Simulation summary

We ran PBEsol + Boltzmann transport with a constant mean free path on B2 MgTl (Pm-3m) (r2SCAN structure) (remark: the same calculation in r2SCAN missed its lab check) and found that its ordinary Hall effect (OHE) coefficient at 295 K (weak field, negative for electrons) is -0.724 ×10⁻¹⁰ m³/C. When RhTaSi (Pnma) (r2SCAN structure, axes b < a < c) is calculated with HSE06 + Boltzmann transport with a constant mean free path (remark: the same calculation in r2SCAN missed its lab check; the mean Hall coefficient's sign depends on the scattering that is assumed), the ordinary Hall effect (OHE) coefficient in a weak a-axis magnetic field at 295 K (negative for electrons) is 9.30 ×10⁻¹⁰ m³/C, the 295 K ordinary Hall coeff. (low field, B along b, − for electrons, + for holes) is 18.1 ×10⁻¹⁰ m³/C, the initial slope dρ_H/dB of the ordinary Hall resistivity at 295 K for B ∥ c (negative if electron-like) is -9.25 ×10⁻¹⁰ m³/C and the ordinary RH at 295 K (low-field limit, directional average, negative if electron-like) is 6.05 ×10⁻¹⁰ m³/C. When CdPt₅P (P4/mmm) (r2SCAN structure) is calculated with r2SCAN + Boltzmann transport with a constant mean free path (remark: this method missed its lab check; a component's sign depends on the scattering that is assumed), the ordinary Hall effect (OHE) coefficient in a weak a-axis magnetic field at 295 K (negative for electrons) is 5.34 ×10⁻¹⁰ m³/C, the initial slope dρ_H/dB of the ordinary Hall resistivity at 295 K for B ∥ c (negative if electron-like) is 2.07 ×10⁻¹⁰ m³/C and the ordinary RH at 295 K (low-field limit, directional average, negative if electron-like) is 4.25 ×10⁻¹⁰ m³/C. We ran r2SCAN + Boltzmann transport with electron-phonon scattering on PdTa (P4/nmm) (remark: this method missed its lab check on Hall coefficients for a constant mean free path; so anisotropic that a polycrystal's value can lie far from the mean) and found that its ordinary Hall effect (OHE) coefficient in a weak a-axis magnetic field at 295 K (negative for electrons) is 2.88 ×10⁻¹⁰ m³/C, its initial slope dρ_H/dB of the ordinary Hall resistivity at 295 K for B ∥ c (negative if electron-like) is 0.109 ×10⁻¹⁰ m³/C, its ordinary RH at 295 K (low-field limit, directional average, negative if electron-like) is 1.96 ×10⁻¹⁰ m³/C and its phonon-limited μH at 295 K (from directional averages) is 14 cm² V⁻¹ s⁻¹. We ran HSE06 + Boltzmann transport with a constant relaxation time on FeB-type HfSi (Pnma) (r2SCAN structure, axes b < c < a) (remark: the same calculation in r2SCAN missed its lab check on Hall coefficients for a constant mean free path) and found that its ordinary Hall effect (OHE) coefficient in a weak a-axis magnetic field at 295 K (negative for electrons) is -14.6 ×10⁻¹⁰ m³/C, its 295 K ordinary Hall coeff. (low field, B along b, − for electrons, + for holes) is -28.1 ×10⁻¹⁰ m³/C, its initial slope dρ_H/dB of the ordinary Hall resistivity at 295 K for B ∥ c (negative if electron-like) is -11.0 ×10⁻¹⁰ m³/C and its ordinary RH at 295 K (low-field limit, directional average, negative if electron-like) is -17.9 ×10⁻¹⁰ m³/C. We ran HSE06 + Boltzmann transport with a constant relaxation time on Lu4PdGa12 (Im-3m) (r2SCAN structure) (remark: the same calculation in r2SCAN missed its lab check on Hall coefficients for a constant mean free path) and found that its ordinary Hall effect (OHE) coefficient at 295 K (weak field, negative for electrons) is 1.40 ×10⁻¹⁰ m³/C. When AlAuLu (P6̄2m) (r2SCAN structure) is calculated with PBEsol + Boltzmann transport with a constant mean free path (remark: the same calculation in r2SCAN missed its lab check; so anisotropic that a polycrystal's value can lie far from the mean), the ordinary Hall effect (OHE) coefficient in a weak a-axis magnetic field at 295 K (negative for electrons) is 1.71 ×10⁻¹⁰ m³/C, the initial slope dρ_H/dB of the ordinary Hall resistivity at 295 K for B ∥ c (negative if electron-like) is 10.3 ×10⁻¹⁰ m³/C and the ordinary RH at 295 K (low-field limit, directional average, negative if electron-like) is 4.58 ×10⁻¹⁰ m³/C. When Cu₅Cs₂Se₄ (Cmcm) (r2SCAN structure, axes a < c < b) is calculated with r2SCAN with spin–orbit coupling + Boltzmann transport with a constant relaxation time (remark: the same calculation in r2SCAN missed its lab check on Hall coefficients for a constant mean free path; a component's sign depends on the scattering that is assumed; so anisotropic that a polycrystal's value can lie far from the mean; numerically unsure, as it hardly conducts in one direction), the ordinary Hall effect (OHE) coefficient in a weak a-axis magnetic field at 295 K (negative for electrons) is 77.7 ×10⁻¹⁰ m³/C, the 295 K ordinary Hall coeff. (low field, B along b, − for electrons, + for holes) is 6.17 ×10⁻¹⁰ m³/C, the initial slope dρ_H/dB of the ordinary Hall resistivity at 295 K for B ∥ c (negative if electron-like) is -7.82 ×10⁻¹⁰ m³/C and the ordinary RH at 295 K (low-field limit, directional average, negative if electron-like) is 25.3 ×10⁻¹⁰ m³/C. When PbPd₂Lu₂ (P4/mbm) (r2SCAN structure) is calculated with r2SCAN + Boltzmann transport with a constant relaxation time (remark: this method missed its lab check on Hall coefficients for a constant mean free path), the ordinary Hall effect (OHE) coefficient in a weak a-axis magnetic field at 295 K (negative for electrons) is 1.58 ×10⁻¹⁰ m³/C, the initial slope dρ_H/dB of the ordinary Hall resistivity at 295 K for B ∥ c (negative if electron-like) is -0.189 ×10⁻¹⁰ m³/C and the ordinary RH at 295 K (low-field limit, directional average, negative if electron-like) is 0.990 ×10⁻¹⁰ m³/C. We ran r2SCAN with spin–orbit coupling + Boltzmann transport with a constant mean free path on LiCaPb (P-6m2) (r2SCAN structure) (remark: the same calculation in r2SCAN missed its lab check) and found that its ordinary Hall effect (OHE) coefficient in a weak a-axis magnetic field at 295 K (negative for electrons) is 9.67 ×10⁻¹⁰ m³/C, its initial slope dρ_H/dB of the ordinary Hall resistivity at 295 K for B ∥ c (negative if electron-like) is 17.1 ×10⁻¹⁰ m³/C and its ordinary RH at 295 K (low-field limit, directional average, negative if electron-like) is 12.1 ×10⁻¹⁰ m³/C. We ran r2SCAN + Boltzmann transport with a constant relaxation time on Be₁₂Mo (I4/mmm) (r2SCAN structure) (remark: this method missed its lab check on Hall coefficients for a constant mean free path; the mean Hall coefficient's sign depends on the scattering that is assumed) and found that its ordinary Hall effect (OHE) coefficient in a weak a-axis magnetic field at 295 K (negative for electrons) is 4.76 ×10⁻¹⁰ m³/C, its initial slope dρ_H/dB of the ordinary Hall resistivity at 295 K for B ∥ c (negative if electron-like) is 12.0 ×10⁻¹⁰ m³/C and its ordinary RH at 295 K (low-field limit, directional average, negative if electron-like) is 7.18 ×10⁻¹⁰ m³/C. We ran LAK + Boltzmann transport with a constant relaxation time on Mg₂BaLi₂Ge₂ (R3̄m) (r2SCAN structure) (remark: the same calculation in r2SCAN missed its lab check on Hall coefficients for a constant mean free path; its Fermi surface is small, so slight doping could change this greatly) and found that its ordinary Hall effect (OHE) coefficient in a weak a-axis magnetic field at 295 K (negative for electrons) is -259 ×10⁻¹⁰ m³/C, its initial slope dρ_H/dB of the ordinary Hall resistivity at 295 K for B ∥ c (negative if electron-like) is 398 ×10⁻¹⁰ m³/C and its ordinary RH at 295 K (low-field limit, directional average, negative if electron-like) is -40.0 ×10⁻¹⁰ m³/C. When In₃MgSr (I4̄m2) (r2SCAN structure) is calculated with LAK + Boltzmann transport with a constant relaxation time (remark: the same calculation in r2SCAN missed its lab check on Hall coefficients for a constant mean free path; so anisotropic that a polycrystal's value can lie far from the mean), the ordinary Hall effect (OHE) coefficient in a weak a-axis magnetic field at 295 K (negative for electrons) is -0.693 ×10⁻¹⁰ m³/C, the initial slope dρ_H/dB of the ordinary Hall resistivity at 295 K for B ∥ c (negative if electron-like) is -0.600 ×10⁻¹⁰ m³/C and the ordinary RH at 295 K (low-field limit, directional average, negative if electron-like) is -0.662 ×10⁻¹⁰ m³/C. We ran r2SCAN with spin–orbit coupling + Boltzmann transport with a constant mean free path on BaRh2Ge2 (I4/mmm) (r2SCAN structure) (remark: the same calculation in r2SCAN missed its lab check; the mean Hall coefficient's sign depends on the scattering that is assumed) and found that its ordinary Hall effect (OHE) coefficient in a weak a-axis magnetic field at 295 K (negative for electrons) is 7.65 ×10⁻¹⁰ m³/C, its initial slope dρ_H/dB of the ordinary Hall resistivity at 295 K for B ∥ c (negative if electron-like) is -18.6 ×10⁻¹⁰ m³/C and its ordinary RH at 295 K (low-field limit, directional average, negative if electron-like) is -1.09 ×10⁻¹⁰ m³/C. When Al₁₁La₃ (Immm) (r2SCAN structure, axes a < b < c) is calculated with r2SCAN + Boltzmann transport with a constant mean free path (remark: this method missed its lab check; the mean Hall coefficient's sign depends on the scattering that is assumed; the bands' parts of the mean Hall coefficient nearly cancel, so unequal scattering could change even its sign), the ordinary Hall effect (OHE) coefficient in a weak a-axis magnetic field at 295 K (negative for electrons) is -3.33 ×10⁻¹⁰ m³/C, the 295 K ordinary Hall coeff. (low field, B along b, − for electrons, + for holes) is -0.613 ×10⁻¹⁰ m³/C, the initial slope dρ_H/dB of the ordinary Hall resistivity at 295 K for B ∥ c (negative if electron-like) is -0.059 ×10⁻¹⁰ m³/C and the ordinary RH at 295 K (low-field limit, directional average, negative if electron-like) is -1.33 ×10⁻¹⁰ m³/C. When AlPt₂Mg₃ (Fd3̄m) (r2SCAN structure) is calculated with HSE06 + Boltzmann transport with a constant mean free path (remark: the same calculation in r2SCAN missed its lab check), the ordinary Hall effect (OHE) coefficient at 295 K (weak field, negative for electrons) is -0.271 ×10⁻¹⁰ m³/C. When Ga (Cmcm) (r2SCAN structure, axes a < c < b) is calculated with PBEsol + Boltzmann transport with a constant relaxation time (remark: the same calculation in r2SCAN missed its lab check on Hall coefficients for a constant mean free path; the lattice has imaginary phonons at 295 K in one or more functionals; the mean Hall coefficient's sign depends on the scattering that is assumed), the ordinary Hall effect (OHE) coefficient in a weak a-axis magnetic field at 295 K (negative for electrons) is -0.026 ×10⁻¹⁰ m³/C, the 295 K ordinary Hall coeff. (low field, B along b, − for electrons, + for holes) is 0.132 ×10⁻¹⁰ m³/C, the initial slope dρ_H/dB of the ordinary Hall resistivity at 295 K for B ∥ c (negative if electron-like) is -0.016 ×10⁻¹⁰ m³/C and the ordinary RH at 295 K (low-field limit, directional average, negative if electron-like) is 0.030 ×10⁻¹⁰ m³/C. When ZrSi2-type hafnium disilicide (r2SCAN structure, axes c < a < b) is calculated with LAK + Boltzmann transport with a constant mean free path (remark: the same calculation in r2SCAN missed its lab check; so anisotropic that a polycrystal's value can lie far from the mean), the ordinary Hall effect (OHE) coefficient in a weak a-axis magnetic field at 295 K (negative for electrons) is -19.9 ×10⁻¹⁰ m³/C, the 295 K ordinary Hall coeff. (low field, B along b, − for electrons, + for holes) is -6.19 ×10⁻¹⁰ m³/C, the initial slope dρ_H/dB of the ordinary Hall resistivity at 295 K for B ∥ c (negative if electron-like) is -21.8 ×10⁻¹⁰ m³/C and the ordinary RH at 295 K (low-field limit, directional average, negative if electron-like) is -16.0 ×10⁻¹⁰ m³/C. When In₄NiLa (Cmcm) (r2SCAN structure, axes a < c < b) is calculated with LAK + Boltzmann transport with a constant relaxation time (remark: the same calculation in r2SCAN missed its lab check on Hall coefficients for a constant mean free path; a component's sign depends on the scattering that is assumed), the ordinary Hall effect (OHE) coefficient in a weak a-axis magnetic field at 295 K (negative for electrons) is 1.25 ×10⁻¹⁰ m³/C, the 295 K ordinary Hall coeff. (low field, B along b, − for electrons, + for holes) is 2.18 ×10⁻¹⁰ m³/C, the initial slope dρ_H/dB of the ordinary Hall resistivity at 295 K for B ∥ c (negative if electron-like) is 3.08 ×10⁻¹⁰ m³/C and the ordinary RH at 295 K (low-field limit, directional average, negative if electron-like) is 2.17 ×10⁻¹⁰ m³/C. When In₄PtSr (Cmcm) (r2SCAN structure, axes a < c < b) is calculated with r2SCAN with spin–orbit coupling + Boltzmann transport with a constant relaxation time (remark: the same calculation in r2SCAN missed its lab check on Hall coefficients for a constant mean free path; a component's sign depends on the scattering that is assumed), the ordinary Hall effect (OHE) coefficient in a weak a-axis magnetic field at 295 K (negative for electrons) is 0.885 ×10⁻¹⁰ m³/C, the 295 K ordinary Hall coeff. (low field, B along b, − for electrons, + for holes) is -0.095 ×10⁻¹⁰ m³/C, the initial slope dρ_H/dB of the ordinary Hall resistivity at 295 K for B ∥ c (negative if electron-like) is 2.03 ×10⁻¹⁰ m³/C and the ordinary RH at 295 K (low-field limit, directional average, negative if electron-like) is 0.941 ×10⁻¹⁰ m³/C. We ran HSE06 + Boltzmann transport with a constant relaxation time on Au₅Ba (P6/mmm) (r2SCAN structure) (remark: the same calculation in r2SCAN missed its lab check on Hall coefficients for a constant mean free path; a component's sign depends on the scattering that is assumed; so anisotropic that a polycrystal's value can lie far from the mean) and found that its ordinary Hall effect (OHE) coefficient in a weak a-axis magnetic field at 295 K (negative for electrons) is 0.445 ×10⁻¹⁰ m³/C, its initial slope dρ_H/dB of the ordinary Hall resistivity at 295 K for B ∥ c (negative if electron-like) is -3.19 ×10⁻¹⁰ m³/C and its ordinary RH at 295 K (low-field limit, directional average, negative if electron-like) is -0.768 ×10⁻¹⁰ m³/C. We ran RPBE + Boltzmann transport with electron-phonon scattering on L21 AlScAu₂ (remark: the same calculation in r2SCAN missed its lab check on Hall coefficients for a constant mean free path; the phonons aren't converged) and found that its ordinary Hall effect (OHE) coefficient at 295 K (weak field, negative for electrons) is 0.603 ×10⁻¹⁰ m³/C and its Hall mobility limited by electron-phonon scattering at T = 295 K is 1.8 cm² V⁻¹ s⁻¹. When CeCo4B4-type Rh₄LuB₄ (r2SCAN structure) is calculated with r2SCAN with spin–orbit coupling + Boltzmann transport with a constant mean free path (remark: the same calculation in r2SCAN missed its lab check), the ordinary Hall effect (OHE) coefficient in a weak a-axis magnetic field at 295 K (negative for electrons) is -0.348 ×10⁻¹⁰ m³/C, the initial slope dρ_H/dB of the ordinary Hall resistivity at 295 K for B ∥ c (negative if electron-like) is -2.52 ×10⁻¹⁰ m³/C and the ordinary RH at 295 K (low-field limit, directional average, negative if electron-like) is -1.07 ×10⁻¹⁰ m³/C. When CuNbTe2 (P21/m) (r2SCAN structure, axes b < a < c) is calculated with r2SCAN with spin–orbit coupling + Boltzmann transport with a constant relaxation time (remark: the same calculation in r2SCAN missed its lab check on Hall coefficients for a constant mean free path; so anisotropic that a polycrystal's value can lie far from the mean), the ordinary RH at 295 K (low-field limit, directional average, negative if electron-like) is -3.41 ×10⁻¹⁰ m³/C. We ran LAK + Boltzmann transport with a constant mean free path on Rh₃W (P6₃/mmc) (r2SCAN structure) (remark: the same calculation in r2SCAN missed its lab check) and found that its ordinary Hall effect (OHE) coefficient in a weak a-axis magnetic field at 295 K (negative for electrons) is 0.819 ×10⁻¹⁰ m³/C, its initial slope dρ_H/dB of the ordinary Hall resistivity at 295 K for B ∥ c (negative if electron-like) is 2.62 ×10⁻¹⁰ m³/C and its ordinary RH at 295 K (low-field limit, directional average, negative if electron-like) is 1.42 ×10⁻¹⁰ m³/C. When TiSb₂ (titanium diantimonide) (I4/mcm) (r2SCAN structure) is calculated with PBEsol + Boltzmann transport with a constant mean free path (remark: the same calculation in r2SCAN missed its lab check), the ordinary Hall effect (OHE) coefficient in a weak a-axis magnetic field at 295 K (negative for electrons) is -60.0 ×10⁻¹⁰ m³/C, the initial slope dρ_H/dB of the ordinary Hall resistivity at 295 K for B ∥ c (negative if electron-like) is 21.0 ×10⁻¹⁰ m³/C and the ordinary RH at 295 K (low-field limit, directional average, negative if electron-like) is -33.0 ×10⁻¹⁰ m³/C. When Cu₂MgLa₂ (P4/mbm) (r2SCAN structure) is calculated with r2SCAN + Boltzmann transport with a constant relaxation time (remark: this method missed its lab check on Hall coefficients for a constant mean free path), the ordinary Hall effect (OHE) coefficient in a weak a-axis magnetic field at 295 K (negative for electrons) is -4.28 ×10⁻¹⁰ m³/C, the initial slope dρ_H/dB of the ordinary Hall resistivity at 295 K for B ∥ c (negative if electron-like) is -3.10 ×10⁻¹⁰ m³/C and the ordinary RH at 295 K (low-field limit, directional average, negative if electron-like) is -3.89 ×10⁻¹⁰ m³/C. We ran r2SCAN with spin–orbit coupling + Boltzmann transport with a constant relaxation time on CuY₂Ge₆ (Amm2) (r2SCAN structure, axes b < a < c) (remark: the same calculation in r2SCAN missed its lab check on Hall coefficients for a constant mean free path) and found that its ordinary Hall effect (OHE) coefficient in a weak a-axis magnetic field at 295 K (negative for electrons) is 2.88 ×10⁻¹⁰ m³/C, its 295 K ordinary Hall coeff. (low field, B along b, − for electrons, + for holes) is 8.79 ×10⁻¹⁰ m³/C, its initial slope dρ_H/dB of the ordinary Hall resistivity at 295 K for B ∥ c (negative if electron-like) is 1.79 ×10⁻¹⁰ m³/C and its ordinary RH at 295 K (low-field limit, directional average, negative if electron-like) is 4.49 ×10⁻¹⁰ m³/C. We ran HSE06 + Boltzmann transport with a constant relaxation time on ThCr2Si2-type Pd₂SrSb₂ (r2SCAN structure) (remark: the same calculation in r2SCAN missed its lab check on Hall coefficients for a constant mean free path) and found that its ordinary Hall effect (OHE) coefficient in a weak a-axis magnetic field at 295 K (negative for electrons) is 1.29 ×10⁻¹⁰ m³/C, its initial slope dρ_H/dB of the ordinary Hall resistivity at 295 K for B ∥ c (negative if electron-like) is -0.771 ×10⁻¹⁰ m³/C and its ordinary RH at 295 K (low-field limit, directional average, negative if electron-like) is 0.606 ×10⁻¹⁰ m³/C. When Ga₇Cs (R3̄m) (r2SCAN structure) is calculated with r2SCAN + Boltzmann transport with a constant mean free path (remark: this method missed its lab check; a component's sign depends on the scattering that is assumed; so anisotropic that a polycrystal's value can lie far from the mean), the ordinary Hall effect (OHE) coefficient in a weak a-axis magnetic field at 295 K (negative for electrons) is -75.9 ×10⁻¹⁰ m³/C, the initial slope dρ_H/dB of the ordinary Hall resistivity at 295 K for B ∥ c (negative if electron-like) is -14.0 ×10⁻¹⁰ m³/C and the ordinary RH at 295 K (low-field limit, directional average, negative if electron-like) is -55.2 ×10⁻¹⁰ m³/C. We ran r2SCAN with spin–orbit coupling + Boltzmann transport with a constant mean free path on Pt₃Sb (I4/mmm) (r2SCAN structure) (remark: the same calculation in r2SCAN missed its lab check; so anisotropic that a polycrystal's value can lie far from the mean) and found that its ordinary Hall effect (OHE) coefficient in a weak a-axis magnetic field at 295 K (negative for electrons) is 7.06 ×10⁻¹⁰ m³/C, its initial slope dρ_H/dB of the ordinary Hall resistivity at 295 K for B ∥ c (negative if electron-like) is 8.30 ×10⁻¹⁰ m³/C and its ordinary RH at 295 K (low-field limit, directional average, negative if electron-like) is 7.47 ×10⁻¹⁰ m³/C. We ran HSE06 + Boltzmann transport with a constant relaxation time on LaRu3Si2 (P6/mmm) (r2SCAN structure) (remark: the same calculation in r2SCAN missed its lab check on Hall coefficients for a constant mean free path; the mean Hall coefficient's sign depends on the scattering that is assumed; so anisotropic that a polycrystal's value can lie far from the mean) and found that its ordinary Hall effect (OHE) coefficient in a weak a-axis magnetic field at 295 K (negative for electrons) is 5.78 ×10⁻¹⁰ m³/C, its initial slope dρ_H/dB of the ordinary Hall resistivity at 295 K for B ∥ c (negative if electron-like) is -28.6 ×10⁻¹⁰ m³/C and its ordinary RH at 295 K (low-field limit, directional average, negative if electron-like) is -5.67 ×10⁻¹⁰ m³/C.